DFT results

When Sn₄C₂TeSe (P6̄m2) is calculated with GGA-PBEsol, the density of states within about 0.2 eV of the Fermi level is 0.409 states/eV per atom, the shear modulus (Hill average) is 31.18 GPa, the Young's modulus (Hill average) is 83.12 GPa, the elastic constant C11 is 112.9 GPa, the elastic constant C12 is 53.41 GPa and the elastic constant C13 is 75.41 GPa.

When Y₂CrMoCSi₂ (Cm) is calculated with vdW-DF-cx, the density of states within about 0.2 eV of the Fermi level is 0.357 states/eV per atom.

When Ti₃Co₂Cu (P4/mmm) is calculated with HSE, the density of states within about 0.2 eV of the Fermi level is 0.738 states/eV per atom, the elastic constant C11 is 105.3 GPa, the elastic constant C12 is 309.3 GPa, the elastic constant C13 is 135.8 GPa, the elastic constant C33 is 237.6 GPa and the elastic constant C44 is 52.60 GPa.

When ordered Ge₀.₁₂₅Si₀.₈₇₅ (R3̄m) ((0001)-plane biaxial strain: +1.6%) is calculated with GGA-PBEsol, the density of states within about 0.2 eV of the Fermi level is 0.453 states/eV per atom, the energy relative to the unstrained cell is 5.500 meV/atom and the mean in-plane stress, positive in tension is 2.471 GPa.

We ran GGA-PBEsol on C49 ZrSi₂ (uniaxial [100] strain of +2.25%) (remark: doubtful: the k-mesh, or the interpolation on it, may be too coarse) and found that its density of states within about 0.2 eV of the Fermi level is 0.253 states/eV per atom.

When ZnP₂ (R3m) is calculated with HSE, the density of states within about 0.2 eV of the Fermi level is 0.269 states/eV per atom and the mean Fermi velocity is 11.14 10⁵ m/s.

When Ba₂AsVN₄ (P4mm) (lattice fixed to that of Ba₂PVN₄) is calculated with GGA-PBEsol, the density of states within about 0.2 eV of the Fermi level is 0.202 states/eV per atom.

When Ga₃As₂Sb (Immm) (lattice fixed to that of In₃As₂Sb) is calculated with rev-vdW-DF2, the density of states within about 0.2 eV of the Fermi level is 0.653 states/eV per atom.

We ran r²SCAN on BaNbF6 (Fm-3m) (remark: doubtful: the average over energy may be far from the value at the Fermi level itself, and can even change the other way) and found that its density of states within about 0.2 eV of the Fermi level is 1.842 states/eV per atom.

We ran SOGGA11 on cubic Laves phase NpNi₂ (remark: doubtful: the cell isn't fully relaxed) and found that its density of states within about 0.2 eV of the Fermi level is 2.093 states/eV per atom, its spin polarisation near the Fermi level is 51.72 % and its largest spin moment on one atom is 2.998 μB.

We ran HSE on Ti₂ZrSe₅Te (P3m1) ((0001)-plane biaxial strain: +3%) (remark: doubtful: the average over energy may be far from the value at the Fermi level itself, and can even change the other way) and found that its density of states within about 0.2 eV of the Fermi level is 0.143 states/eV per atom.

We ran r²SCAN on V₂CrMn (Fm3̄m) and found that its density of states within about 0.2 eV of the Fermi level is 0.626 states/eV per atom, its mean Fermi velocity is 4.483 10⁵ m/s, its shear modulus (Hill average) is 105.4 GPa, its Young's modulus (Hill average) is 277.0 GPa, its elastic constant C11 is 477.2 GPa and its elastic constant C12 is 133.8 GPa.